Calculated properties

* Li2HgBr4 (Pc): PBEsol theoretical lowest direct bandgap 2.46 eV
* Mg2ZnTeO6 (P1): PBE0 theoretical lowest direct bandgap 5.32 eV, ρ 5.06 g/cm^3
* KLi2Cu3P2 (R-3m, no. 166): HSE06 theoretical lowest direct bandgap 0.89 eV
* CoSn3PO4 (R3m): HSE06 theoretical lowest direct bandgap 1.68 eV
* ScRhTe (F-43m): HSE06 theoretical lowest direct bandgap 1.01 eV
* olivine-type Mg2SiS4 (Pnma): HSE06 theoretical lowest direct bandgap 4.03 eV
* Cs2Rb3AgSb2 (R3m): HSE06 theoretical lowest direct bandgap 1.88 eV, theoretical band gap in the presence of spin-orbit coupling 1.43 eV
* K3Na5Ti4O12 (P1): HSE06 theoretical lowest direct bandgap 5.50 eV
* KAuCl3 (I4/m, no. 87): HSE06 theoretical lowest direct bandgap 0.77 eV
* Ruddlesden–Popper Nd2Ti2O5S2: HSE06 (remark: 4f levels left out) theoretical lowest direct bandgap 2.04 eV
* LuBi2O4Br (P4/mmm, no. 123): HSE06 theoretical lowest direct bandgap 2.83 eV
* Re3BeAlSi4 (Cm, no. 8): HSE06 theoretical lowest direct bandgap 0.83 eV, ρ 10.35 g/cm^3
* RbPdTlAs2 (Cmcm, no. 63): HSE06 theoretical lowest direct bandgap 0.93 eV
* BaPoF6 (R-3, no. 148): HSE06 theoretical lowest direct bandgap 5.97 eV
* Zn2GeS4 (I-4, no. 82): HSE06 theoretical lowest direct bandgap 3.11 eV, ρ 3.74 g/cm^3
* Li2CaSiO4 (lithium calcium orthosilicate) (I-42m, no. 121): BEEF-vdW theoretical lowest direct bandgap 5.92 eV